First-principles data

Au1 F5 Pb1 (No. 15) / r2SCAN+rVV10 / bulk modulus B_0 23 GPa
Al1 N4 P1 Si1 (No. 11) / r2SCAN meta-GGA / bulk modulus B_0 225 GPa